{"formula": "Ba2ZrTiO6", "sg": "P4/mmm", "xc": "PBE", "remark": "doubtful: it includes the strain energy of another functional's geometry", "enthalpy of formation [eV atom⁻¹]": -3.17}
{"formula": "PtS2Se2Ti", "sg": "Pm", "xc": "optB86b-vdW", "remark": "doubtful", "effective mass of electrons [m0]": 0.54}
{"formula": "CoRuSi2", "sg": "P4mm", "xc": "PBE", "DOS near EF (about ±0.2 eV) [states/eV per atom]": 0.621, "mean Fermi speed [10⁵ m/s]": 2.679}
{"formula": "4H hexagonal Ag", "case": "[0001]–[11-20] shear strain: +1.5%", "xc": "r²SCAN", "average distance from each atom to its closest neighbor [Å]": 2.887, "distance from silver to the closest atom in its first coordination shell [Å]": 2.887, "maximum first-shell Ag–neighbour separation r_max [Å]": 2.923}